{"formula": "the gas-phase reaction SnFCl3 → SnCl3 + F", "xc": "a collision-limit estimate on r2SCAN-D4//PBE0-D3(BJ)", "remark": "not checked against measurements", "log10 of an upper bound on the high-pressure rate constant in s⁻¹ (200 °C)": -31.6, "log10 of an upper bound on the high-pressure rate constant in s⁻¹ (300 °C)": -23.1, "log10 of an upper bound on the high-pressure rate constant in s⁻¹ (400 °C)": -17.1}
{"formula": "gas-phase reaction InH2(NiPr2) → InH2 + NiPr2", "xc": "a collision-limit estimate on ωB97M(2)//PBE0-D3(BJ)", "remark": "not checked against measurements", "log10 of an upper bound on the high-pressure rate constant in s⁻¹ (200 °C)": -11.0, "log10 of an upper bound on the high-pressure rate constant in s⁻¹ (300 °C)": -5.8, "log10 of an upper bound on the high-pressure rate constant in s⁻¹ (400 °C)": -2.2}
{"formula": "gas-phase reaction TiBr3 → TiBr2 + Br", "xc": "a collision-limit estimate on ωB97M-V//PBE0-D3(BJ)", "remark": "not checked against measurements; unsure, as CCSD(T) disagrees", "log10 of an upper bound on the high-pressure rate constant in s⁻¹ (200 °C)": -21.1, "log10 of an upper bound on the high-pressure rate constant in s⁻¹ (300 °C)": -14.5, "log10 of an upper bound on the high-pressure rate constant in s⁻¹ (400 °C)": -9.9}
{"formula": "gas-phase reaction AsCl3 → AsCl2 + Cl", "xc": "a collision-limit estimate on ωB97M-V//PBE0-D3(BJ)", "remark": "not checked against measurements", "log10 of an upper bound on the high-pressure rate constant in s⁻¹ (200 °C)": -16.7, "log10 of an upper bound on the high-pressure rate constant in s⁻¹ (300 °C)": -10.8, "log10 of an upper bound on the high-pressure rate constant in s⁻¹ (400 °C)": -6.7}
{"formula": "gas-phase reaction Sr(MeCp)2 → Sr(MeCp) + MeCp", "xc": "a collision-limit estimate on CCSD(T)//PBE0-D3(BJ)", "remark": "not checked against measurements", "log10 of an upper bound on the high-pressure rate constant in s⁻¹ (200 °C)": -20.6, "log10 of an upper bound on the high-pressure rate constant in s⁻¹ (300 °C)": -13.5, "log10 of an upper bound on the high-pressure rate constant in s⁻¹ (400 °C)": -8.6}
{"formula": "gas-phase reaction [VH4]2 → 2 VH4", "xc": "a collision-limit estimate on CCSD(T)//PBE0-D3(BJ)", "remark": "not checked against measurements; a large T1 diagnostic; a species has a lower, rearranged form", "log10 of an upper bound on the high-pressure rate constant in s⁻¹ (200 °C)": -14.4, "log10 of an upper bound on the high-pressure rate constant in s⁻¹ (300 °C)": -8.8, "log10 of an upper bound on the high-pressure rate constant in s⁻¹ (400 °C)": -4.9}
{"formula": "the gas-phase reaction SnCl3(NMe2) → SnCl2(NMe2) + Cl", "xc": "a collision-limit estimate on ωB97M-V//PBE0-D3(BJ)", "remark": "not checked against measurements", "log10 of an upper bound on the high-pressure rate constant in s⁻¹ (200 °C)": -18.4, "log10 of an upper bound on the high-pressure rate constant in s⁻¹ (300 °C)": -12.1, "log10 of an upper bound on the high-pressure rate constant in s⁻¹ (400 °C)": -7.7}
{"formula": "gas-phase reaction SiEt → Si + Et", "xc": "a collision-limit estimate on CCSD(T)//PBE0-D3(BJ)", "remark": "not checked against measurements", "log10 of an upper bound on the high-pressure rate constant in s⁻¹ (200 °C)": -12.6, "log10 of an upper bound on the high-pressure rate constant in s⁻¹ (300 °C)": -7.5, "log10 of an upper bound on the high-pressure rate constant in s⁻¹ (400 °C)": -3.9}
{"formula": "the gas-phase reaction Ni(CO)2 → Ni(CO) + CO", "xc": "a collision-limit estimate on ωB97M-V//PBE0-D3(BJ)", "remark": "not checked against measurements", "log10 of an upper bound on the high-pressure rate constant in s⁻¹ (200 °C)": -1.4, "log10 of an upper bound on the high-pressure rate constant in s⁻¹ (300 °C)": 1.7, "log10 of an upper bound on the high-pressure rate constant in s⁻¹ (400 °C)": 4.0}
{"formula": "gas-phase reaction Ti(MeCp)(NH2)3 → Ti(MeCp)(NH2)2 + NH2", "xc": "a collision-limit estimate on ωB97M-V//PBE0-D3(BJ)", "remark": "not checked against measurements; unsure, as CCSD(T) disagrees", "log10 of an upper bound on the high-pressure rate constant in s⁻¹ (200 °C)": -14.3, "log10 of an upper bound on the high-pressure rate constant in s⁻¹ (300 °C)": -8.6, "log10 of an upper bound on the high-pressure rate constant in s⁻¹ (400 °C)": -4.7}
{"formula": "gas-phase reaction Rh(tfac)3 → Rh(tfac)2 + tfac", "case": "tfac: trifluoroacetylacetonato", "xc": "a collision-limit estimate on ωB97M(2)//PBE0-D3(BJ)", "remark": "not checked against measurements", "log10 of an upper bound on the high-pressure rate constant in s⁻¹ (200 °C)": -12.9, "log10 of an upper bound on the high-pressure rate constant in s⁻¹ (300 °C)": -6.8, "log10 of an upper bound on the high-pressure rate constant in s⁻¹ (400 °C)": -2.5}
{"formula": "the gas-phase reaction SnMeCl3 → SnCl3 + Me", "xc": "a collision-limit estimate on PBE0-D3(BJ)", "remark": "not checked against measurements", "log10 of an upper bound on the high-pressure rate constant in s⁻¹ (200 °C)": -12.1, "log10 of an upper bound on the high-pressure rate constant in s⁻¹ (300 °C)": -6.8, "log10 of an upper bound on the high-pressure rate constant in s⁻¹ (400 °C)": -3.1}
{"formula": "gas-phase reaction GeMe3(SiH3) → GeMe2(SiH3) + Me", "xc": "a collision-limit estimate on CCSD(T)//PBE0-D3(BJ)", "remark": "not checked against measurements", "log10 of an upper bound on the high-pressure rate constant in s⁻¹ (200 °C)": -16.8, "log10 of an upper bound on the high-pressure rate constant in s⁻¹ (300 °C)": -10.6, "log10 of an upper bound on the high-pressure rate constant in s⁻¹ (400 °C)": -6.3}
{"formula": "gas-phase reaction MgBr → Mg + Br", "xc": "a collision-limit estimate on CCSD(T)//PBE0-D3(BJ)", "remark": "not checked against measurements", "log10 of an upper bound on the high-pressure rate constant in s⁻¹ (200 °C)": -13.5, "log10 of an upper bound on the high-pressure rate constant in s⁻¹ (300 °C)": -8.7, "log10 of an upper bound on the high-pressure rate constant in s⁻¹ (400 °C)": -5.3}
{"formula": "gas-phase reaction RuCl2 → RuCl + Cl", "xc": "a collision-limit estimate on PBE0-D3(BJ)", "remark": "not checked against measurements; spin-orbit coupling is treated only roughly", "log10 of an upper bound on the high-pressure rate constant in s⁻¹ (200 °C)": -27.9, "log10 of an upper bound on the high-pressure rate constant in s⁻¹ (300 °C)": -20.2, "log10 of an upper bound on the high-pressure rate constant in s⁻¹ (400 °C)": -14.7}
{"formula": "gas-phase reaction GaMe3(SMe2) → GaMe3 + Me2S", "xc": "a collision-limit estimate on ωB97M(2)//PBE0-D3(BJ)", "remark": "not checked against measurements", "log10 of an upper bound on the high-pressure rate constant in s⁻¹ (200 °C)": 11.6, "log10 of an upper bound on the high-pressure rate constant in s⁻¹ (300 °C)": 12.6}
{"formula": "gas-phase reaction HfCl3I → HfCl2I + Cl", "xc": "a collision-limit estimate on CCSD(T)//PBE0-D3(BJ)", "remark": "not checked against measurements", "log10 of an upper bound on the high-pressure rate constant in s⁻¹ (200 °C)": -38.0, "log10 of an upper bound on the high-pressure rate constant in s⁻¹ (300 °C)": -28.4, "log10 of an upper bound on the high-pressure rate constant in s⁻¹ (400 °C)": -21.6}
{"formula": "gas-phase reaction Cu(hfac)2(OH2) → Cu(hfac)2 + H2O", "case": "hfac: hexafluoroacetylacetonato", "xc": "a collision-limit estimate on r2SCAN-D4//PBE0-D3(BJ)", "remark": "not checked against measurements", "log10 of an upper bound on the high-pressure rate constant in s⁻¹ (200 °C)": 12.0, "log10 of an upper bound on the high-pressure rate constant in s⁻¹ (300 °C)": 12.7, "log10 of an upper bound on the high-pressure rate constant in s⁻¹ (400 °C)": 13.1}
{"formula": "the gas-phase reaction WF5(NHtBu) → WF5 + NHtBu", "xc": "a collision-limit estimate on PBE0-D3(BJ)", "remark": "not checked against measurements", "log10 of an upper bound on the high-pressure rate constant in s⁻¹ (200 °C)": -13.5, "log10 of an upper bound on the high-pressure rate constant in s⁻¹ (300 °C)": -7.5, "log10 of an upper bound on the high-pressure rate constant in s⁻¹ (400 °C)": -3.3}
{"formula": "gas-phase reaction [BeI2]2 → 2 BeI2", "xc": "a collision-limit estimate on ωB97M-V//PBE0-D3(BJ)", "remark": "not checked against measurements", "log10 of an upper bound on the high-pressure rate constant in s⁻¹ (200 °C)": 7.1, "log10 of an upper bound on the high-pressure rate constant in s⁻¹ (300 °C)": 9.0, "log10 of an upper bound on the high-pressure rate constant in s⁻¹ (400 °C)": 10.3}
{"formula": "gas-phase reaction Sr(EtCp)2 → Sr(EtCp) + EtCp", "xc": "a collision-limit estimate on PBE0-D3(BJ)", "remark": "not checked against measurements", "log10 of an upper bound on the high-pressure rate constant in s⁻¹ (200 °C)": -19.4, "log10 of an upper bound on the high-pressure rate constant in s⁻¹ (300 °C)": -12.5, "log10 of an upper bound on the high-pressure rate constant in s⁻¹ (400 °C)": -7.6}
{"formula": "the gas-phase reaction Al(Me-amd)3 → Al(Me-amd)2 + Me-amd", "case": "Me-amd: N,N'-dimethylacetamidinato", "xc": "a collision-limit estimate on ωB97M-V//PBE0-D3(BJ)", "remark": "not checked against measurements", "log10 of an upper bound on the high-pressure rate constant in s⁻¹ (200 °C)": -32.1, "log10 of an upper bound on the high-pressure rate constant in s⁻¹ (300 °C)": -22.9, "log10 of an upper bound on the high-pressure rate constant in s⁻¹ (400 °C)": -16.4}
{"formula": "gas-phase reaction Cu(hfac)(NCMe) → Cu(hfac) + MeCN", "case": "NCMe: acetonitrile, hfac: hexafluoroacetylacetonato", "xc": "a collision-limit estimate on ωB97M-V//PBE0-D3(BJ)", "remark": "not checked against measurements", "log10 of an upper bound on the high-pressure rate constant in s⁻¹ (200 °C)": 2.5, "log10 of an upper bound on the high-pressure rate constant in s⁻¹ (300 °C)": 4.9, "log10 of an upper bound on the high-pressure rate constant in s⁻¹ (400 °C)": 6.6}
{"formula": "the gas-phase reaction InMe2(vinyl) → InMe2 + vinyl", "xc": "a collision-limit estimate on CCSD(T)//PBE0-D3(BJ)", "remark": "not checked against measurements", "log10 of an upper bound on the high-pressure rate constant in s⁻¹ (200 °C)": -14.5, "log10 of an upper bound on the high-pressure rate constant in s⁻¹ (300 °C)": -8.6, "log10 of an upper bound on the high-pressure rate constant in s⁻¹ (400 °C)": -4.5}